At the DFT-HSE06 level, tetragonal NiRhAgCu3 in I4/mmm (remark: doubtful: it includes the strain energy of another functional's geometry) shows an energy relative to the composition-weighted average of Rh2AgCu3 and Ni2AgCu3 in their P4/mmm forms of -75.76 meV/atom.